First-principles data

Within rev-vdW-DF2//r2SCAN+rVV10, the reaction Al(CH3)3(g) → Al(CH3)2* + CH3* (dissociative adsorption; Al(CH3)2 goes to the N atom and CH3 to the Ga atom) at two top atoms that face each other across a trough (bare Ga and bare N) on clean (10-10)-oriented GaN surface (surface cell area 1.32 nm²) (remark: not checked against measurements) is found to have a binding energy before reaction (negative if bound) of -1.80 eV and an E_rxn (product vs. separated reactants) of -2.14 eV.
The reaction InCH3(g) + H* → InH(CH3)* (insertion in a surface bond) at a surface In atom on H-covered InN(0001) (H on three top atoms in four, 1.30 nm² cell) was studied in HSE06-D3(BJ)//r2SCAN+rVV10 (remark: not checked against measurements), where its binding energy before reaction (negative if bound) equals -2.42 eV.
Within RPBE//r2SCAN+rVV10, the ligand transfer F* + B(CH3)3 → CH3* + BF(CH3)2, which hands CH3 to a top Ga atom (originally bonded to 3 F and 2 O) on fluorinated β-Ga2O3(010) with 11.6×10¹⁴ F/cm² (surface unit cell of 1.37 nm²) (remark: not checked against measurements; the surface is metastable, as it has a lower form) is found to have an initial-state adsorption energy E_ads (negative values indicate binding) of 0.63 eV, an energy of the separated products relative to the separated reactants of -0.64 eV, a ΔE_rxn (separated reactants → adsorbed products, before desorption) of -0.45 eV and an E_des of the gaseous product of -0.19 eV.
Within HSE06-D3(BJ)//r2SCAN+rVV10, the reaction Si-H* + Sn(iPr)(NMe2)3 → Si-Sn(iPr)(NMe2)2* + HNMe2 (ligand exchange on a hydrogen-ended surface) on H-terminated Si(100)-(2×1) with one H per dimer atom (1.18 nm² surface cell) (remark: not checked against measurements) is found to have an initial-state adsorption energy ΔE_ads (negative if energetically favourable) of -0.80 eV, an E_rxn (non-interacting reactants to non-interacting products) of -1.15 eV, a reaction energy from separated reactants to separated products at the most favorable site found of -1.39 eV and an energy of the adsorbed products relative to the separated reactants, prior to desorption of -0.72 eV.